We ran PW91 on PtFeB (Fmmm, orthorhombic) (lattice parameters set to FeCoB values) and found that its computed band gap is 0.0 eV.

We ran PBE+D3(BJ) on Ga8Te3Se3S2 (Cm, monoclinic) (+3% [010] uniaxial strain) and found that its lattice constant a is 32.82 Å, its lattice constant b is 3.973 Å, its lattice constant c is 6.593 Å, its density is 4.865 g/cm³, its mean distance to the nearest neighbour is 2.476 Å and its shortest distance from Te to its first shell of neighbours is 2.645 Å.

When PdCo (R-3m, rhombohedral) is calculated with PBE, the magnetic moment is 1.1 μB/atom. Measurements on PdCo (phase not stated) find a saturation moment per atom of 1.16 μB.

When Pt2Co3Fe5 (P4/mmm, tetragonal) (biaxially strained by -1% in the (001) plane) is calculated with MACE-MPA-0 (machine-learned potential), the energy relative to the unstrained cell is 1.292 meV/atom and the mean in-plane stress, positive in tension is -1.660 GPa.

We ran LDA on Zr2PbBaO6 (Pmm2, orthorhombic) and found that its electron effective mass is 0.65 m_e.

When a 2D slab of Zr2P2ClBr (both in-plane lattice constants changed by +2%) is calculated with AM05 (remark: doubtful), the ionization potential is 4.3 eV.

When CdSnS2 (P4/mmm, tetragonal) is calculated with WC (remark: doubtful), the mean Fermi velocity is 6.609 10⁵ m/s.

When GeSi5N8 (Pm, monoclinic) (biaxially strained by -2.4% in the (100) plane) is calculated with PBEsol, the longest distance from Ge to its first shell of neighbours is 1.829 Å and the strain normal to the (100) plane is 1.835 %.

We ran r²SCAN0 on TiHf3S4Se4 (P3m1, trigonal) and found that its computed band gap is 1.7 eV.

When InCuPI (I2_12_12_1, orthorhombic) ([010], [001] shear strain component = +3%) is calculated with PBE (remark: doubtful: the gap is so narrow that the bands may be inverted), the hole mass (harmonic mean over directions) is 0.168 m_e.

When PbMgSSe (R3m, rhombohedral) is calculated with PET-OMat-S (machine-learned potential), the formation energy is -0.9 eV/atom.

We ran Stillinger-Weber (force field) on Zn4TeSe3 (P-43m, cubic) (2 GPa) and found that its volume is 24 Å³/atom.